{"formula": "Mg6VMn3Fe5H30", "sg": "P1", "xc": "DFT-r2SCAN", "bulk modulus [GPa]": 76}
{"formula": "YWB4", "sg": "Pbam", "xc": "DFT-r2SCAN", "shear modulus [GPa]": 206, "Young's modulus [GPa]": 475}
{"formula": "Cs12O3Te2", "sg": "R-3m", "xc": "r2SCAN+rVV10", "density [g/cm³]": 3.74, "cohesive energy [eV/atom]": 2.45, "states at Fermi level [per eV per atom]": 0.307}
{"formula": "CdGa2SiAs4", "sg": "I-42m", "xc": "r2SCAN+rVV10", "density [g/cm³]": 5.21, "energy above competing phases [meV/atom]": 11, "cohesive energy [eV/atom]": 3.36}
{"formula": "Li2CuI3", "sg": "Cmc21", "xc": "DFT-HSE06", "net magnetic moment [μB per atom]": 0.00}
{"formula": "ordered Sr0.25Ca0.75Zr4C3N2", "sg": "R-3m", "case": "(01-18) surface", "xc": "DFT-r2SCAN", "surface energy [J/m²]": 1.76}
{"formula": "ZnIn6Al2GeN10", "sg": "P1", "case": "neutral N vacancy", "xc": "DFT-r2SCAN", "change of the net moment by a vacancy [μB]": 0.00}
{"formula": "Sr8Ti7O20(O2)2", "sg": "Aea2", "xc": "r2SCAN+U", "density [g/cm³]": 4.98, "energy above competing phases [meV/atom]": 18}